Computed values

## bare Cu(111), surface Cu atom (bonded to 9 Cu, and to C and Ni of the adsorbate; 0.1 Å above the adsorbate-free surface's top heavy atom; one of 3 alike) beside intact adsorbed Ni(CO)4, coverage 1.14 per nm²
RPBE ΔSCF on r²SCAN+rVV10 geometries results
remark: its lab check passed, but had no case like this
Cu 2p3/2 binding energy (referenced to the Fermi level, calibrated to one measured line): 933.32 eV
Cu 2p3/2 chemical shift referenced to the substrate's own Cu 2p3/2 line: 0.51 eV